Calculated properties

With r2SCAN + SOC, we obtain for V$_{5}$Al (Cmmm) a magnetocrystalline anisotropy constant of 0.021 MJ/m³ and a magnetocrystalline anisotropy energy of 0.0036 meV per magnetic atom.

Calculations on Fe$_{3}$ZnAl$_{4}$ (P4/mmm) with r2SCAN + SOC yield a magnetocrystalline anisotropy constant of -0.39 MJ/m³ and a magnetocrystalline anisotropy energy of -0.086 meV per magnetic atom.

With r2SCAN + SOC, we obtain for NiRh2Cu (Pmm2) a magnetocrystalline anisotropy constant of 0.50 MJ/m³, a magnetocrystalline anisotropy energy of 0.052 meV per magnetic atom, an anisotropy field of 2.4 T, a magnetic hardness parameter κ of 1.52 and a BH_max limit of 54 kJ/m³.

Calculations on YFeC (Imma) with r2SCAN + SOC yield a magnetocrystalline anisotropy constant of 1.51 MJ/m³ and a magnetocrystalline anisotropy energy of 0.45 meV per magnetic atom.

With r2SCAN + SOC, we obtain for BaNiRuAs$_{2}$ (I-4m2) a magnetocrystalline anisotropy constant of -0.21 MJ/m³ and a magnetocrystalline anisotropy energy of -0.066 meV per magnetic atom.

With r2SCAN + SOC, we obtain for Co$_{4}$Al$_{3}$Ge (Pmmm) a magnetocrystalline anisotropy constant of 0.020 MJ/m³ and a magnetocrystalline anisotropy energy of 0.0028 meV per magnetic atom.

With r2SCAN + SOC, we obtain for VCoNiPt (Pmmm) a magnetocrystalline anisotropy constant of 0.76 MJ/m³ and a magnetocrystalline anisotropy energy of 0.12 meV per magnetic atom.

With r2SCAN + SOC, we obtain for Mn$_{2}$NiRh$_{9}$ (P4/mmm) a magnetocrystalline anisotropy constant of -0.36 MJ/m³ and a magnetocrystalline anisotropy energy of -0.12 meV per magnetic atom.

Calculations on Co$_{2}$RhPt$_{9}$ (P4/mmm) with r2SCAN + SOC yield a magnetocrystalline anisotropy constant of 2.10 MJ/m³ and a magnetocrystalline anisotropy energy of 1.2 meV per magnetic atom.

With r2SCAN + SOC, we obtain for Co3Rh2 (Immm) a magnetocrystalline anisotropy constant of 0.24 MJ/m³, a magnetocrystalline anisotropy energy of 0.031 meV per magnetic atom, an anisotropy field of 0.41 T, a magnetic hardness parameter κ of 0.37 and a BH_max limit of 353 kJ/m³.

With r2SCAN + SOC, we obtain for VNiP (P-62m) a magnetocrystalline anisotropy constant of 0.070 MJ/m³ and a magnetocrystalline anisotropy energy of 0.015 meV per magnetic atom.

Calculations on V$_{2}$Mn$_{3}$Si (Cmmm) with r2SCAN + SOC yield a magnetocrystalline anisotropy constant of 0.13 MJ/m³, a magnetocrystalline anisotropy energy of 0.013 meV per magnetic atom, an anisotropy field of 0.44 T and a magnetic hardness parameter κ of 0.56.

With r2SCAN + SOC, we obtain for MnSc$_{2}$S$_{4}$ (C2/m) a magnetocrystalline anisotropy constant of 0.058 MJ/m³.

Calculations on Ti$_{3}$MnCo$_{4}$ (R-3m) with r2SCAN + SOC yield a magnetocrystalline anisotropy constant of -0.10 MJ/m³ and a magnetocrystalline anisotropy energy of -0.013 meV per magnetic atom.

Calculations on FeZn$_{5}$ (Cm) with r2SCAN + SOC yield a magnetocrystalline anisotropy constant of 0.19 MJ/m³, a magnetocrystalline anisotropy energy of 0.096 meV per magnetic atom, an anisotropy field of 1.4 T, a magnetic hardness parameter κ of 1.47 and a BH_max limit of 22 kJ/m³.

Calculations on RbBa$_{2}$V$_{2}$F$_{11}$ (I4/mmm) with r2SCAN + SOC yield a magnetocrystalline anisotropy constant of -0.25 MJ/m³ and a magnetocrystalline anisotropy energy of -0.21 meV per magnetic atom.

Calculations on Zr$_{2}$FeCo$_{3}$ (P6$_{3}$/mmc) with r2SCAN + SOC yield a magnetocrystalline anisotropy constant of 0.37 MJ/m³ and a magnetocrystalline anisotropy energy of 0.049 meV per magnetic atom.

Calculations on Sc$_{4}$Co$_{3}$Au (P4/mmm) with r2SCAN + SOC yield a magnetocrystalline anisotropy constant of 0.48 MJ/m³ and a magnetocrystalline anisotropy energy of 0.13 meV per magnetic atom.

With r2SCAN + SOC, we obtain for Co2PdPt (Cmmm) a magnetocrystalline anisotropy constant of 2.28 MJ/m³, a magnetocrystalline anisotropy energy of 0.38 meV per magnetic atom, an anisotropy field of 5.4 T, a magnetic hardness parameter κ of 1.58 and a BH_max limit of 227 kJ/m³.

With r2SCAN + SOC, we obtain for Mo$_{2}$Co$_{3}$Ga (P6$_{3}$/mmc) a magnetocrystalline anisotropy constant of -2.38 MJ/m³ and a magnetocrystalline anisotropy energy of -0.38 meV per magnetic atom.

Calculations on Hf3Co2NiGa3 (P-62m) with r2SCAN + SOC yield a magnetocrystalline anisotropy constant of -0.61 MJ/m³ and a magnetocrystalline anisotropy energy of -0.26 meV per magnetic atom.

With r2SCAN + SOC, we obtain for FeCo$_{5}$Pt$_{12}$ (Cmmm) a magnetocrystalline anisotropy constant of 0.19 MJ/m³ and a magnetocrystalline anisotropy energy of 0.049 meV per magnetic atom.

Calculations on In2CrWO8 (Cmmm) with r2SCAN + SOC yield a magnetocrystalline anisotropy constant of 0.15 MJ/m³ and a magnetocrystalline anisotropy energy of 0.13 meV per magnetic atom.

With r2SCAN + SOC, we obtain for Rb$_{2}$EuCl$_{4}$ (I4/mmm) a magnetocrystalline anisotropy constant of 0.24 MJ/m³ and a magnetocrystalline anisotropy energy of 0.38 meV per magnetic atom.

With r2SCAN + SOC, we obtain for Co$_{3}$Ga (Pmmn) a magnetocrystalline anisotropy constant of 0.27 MJ/m³, a magnetocrystalline anisotropy energy of 0.026 meV per magnetic atom, an anisotropy field of 0.56 T, a magnetic hardness parameter κ of 0.47 and a BH_max limit of 302 kJ/m³.

Calculations on FeCo$_{6}$Ni$_{5}$ (Immm) with r2SCAN + SOC yield a magnetocrystalline anisotropy constant of 0.77 MJ/m³, a magnetocrystalline anisotropy energy of 0.051 meV per magnetic atom, an anisotropy field of 1.2 T, a magnetic hardness parameter κ of 0.62 and a BH_max limit of 497 kJ/m³.

Calculations on Ni$_{4}$IrCu (C2/m) with r2SCAN + SOC yield a magnetocrystalline anisotropy constant of 1.98 MJ/m³, a magnetocrystalline anisotropy energy of 0.17 meV per magnetic atom, an anisotropy field of 8.9 T, a magnetic hardness parameter κ of 2.82 and a BH_max limit of 62 kJ/m³.

With r2SCAN + SOC, we obtain for Fe$_{4}$CuAl$_{5}$ (P4/mmm) a magnetocrystalline anisotropy constant of 0.38 MJ/m³ and a magnetocrystalline anisotropy energy of 0.073 meV per magnetic atom.

With r2SCAN + SOC, we obtain for MnCoNi14 (Amm2) a magnetocrystalline anisotropy constant of 0.026 MJ/m³ and a magnetocrystalline anisotropy energy of 0.0017 meV per magnetic atom.

With r2SCAN + SOC, we obtain for Cr$_{2}$RhPt (I-4m2) a magnetocrystalline anisotropy constant of 4.49 MJ/m³ and a magnetocrystalline anisotropy energy of 0.79 meV per magnetic atom.

Calculations on C$_{16}$H$_{12}$Mn$_{3}$N$_{2}$O$_{16}$ (P-1) with r2SCAN + SOC yield a magnetocrystalline anisotropy constant of 0.0075 MJ/m³ and a magnetocrystalline anisotropy energy of 0.0074 meV per magnetic atom.

With r2SCAN + SOC, we obtain for Ni$_{3}$Cu (Cmmm) a magnetocrystalline anisotropy constant of 0.022 MJ/m³ and a magnetocrystalline anisotropy energy of 0.0020 meV per magnetic atom.